{"formula": "Rh adatom on a free-standing 1T-SnS2 monolayer with a nearest-neighbour S divacancy across the layer, one vacancy in the top and one in the bottom face", "case": "at the transition state for passing through", "xc": "r2SCAN+rVV10", "sheet deformation energy [eV]": 1.58}
{"formula": "gas-phase DEA reaction SiCl3(OAc) + e⁻ → SiCl2(OAc) + Cl⁻", "xc": "PBE0-D3(BJ)//ωB97X-D3(BJ)", "remark": "not checked against measurements", "thermodynamic threshold (T = 0 K) [eV]": 1.11}